Experiment gives Ta0.40W0.60 (alloy, A2 (bcc), Im-3m) a Debye temperature of 317 K (calorimetric, low-temperature limit). At the PET-OMat-S (machine-learned potential) level, Ta2W3 in I4/mmm shows an elastic constant C44 of 80.92 GPa, a Poisson's ratio ν_H in the Hill approximation of 0.344, a longitudinal wave velocity of the polycrystalline aggregate of 4.502 km/s, a transverse elastic wave velocity in the polycrystal of 2.198 km/s and an elastic-constant Debye temperature T_D of 286.4 K.
According to r2SCAN, Lu3PdNi2 in P4/mmm, no. 123 (ε_biax = +1% in the (100) plane) has a N(E) within ~0.2 eV of E_F of 0.585 states/eV per atom, a strain energy of 1.776 meV atom⁻¹ and an average in-plane stress (tensile positive) of 1.758 GPa.
According to r2SCAN, V3As2 in P4/m, no. 83 (remark: doubtful) has a net magnetic moment μ of 0.17 μB/atom.
According to PBEsol, YZnIn in P-6m2, no. 187 has a volume of 21.8 Å3/atom.